| crystal | symmetry | system | functional | mean atomic volume [Å³/atom] |
|---|---|---|---|---|
| N2SiZn | No. 156 | [0001] axis strained uniaxially by +1% | PET-OMAD-S (machine-learned potential) | 10.5 |
| AsBaLi | No. 187 | - | PBEsol | 26.3 |